Calculated properties

formula	symmetry	functional	density of electronic states at ε_F [per eV per atom]
VNbB3	#63	r²SCAN	0.36
Bi2Au6Ca	#156	r²SCAN	0.29
Ga2Y6S3	#12	r²SCAN	0.54
Ag4Ni2La3	#12	r²SCAN	0.64
Ga2Zn2YLa	#164	r²SCAN	0.45
AlZnMg	#74	r²SCAN	0.36
AuCuO2	#166	r²SCAN	0.18
Zn6Ba4F19	#197	r²SCAN	0.073
BaLaB2O6	#148	r²SCAN	0.64
InZr4SbN2	#187	r²SCAN	0.52
Y10Sb3Te3	#189	r²SCAN+rVV10	0.47
Au6AgPd	#38	r²SCAN	0.31
ZnHf2Sb3	#115	r²SCAN	0.45
MnCu2Zn8	P-1	r²SCAN	0.29
Au8Ag2V	#2	r²SCAN	0.33
RhGeSe4	#12	r²SCAN+rVV10	0.44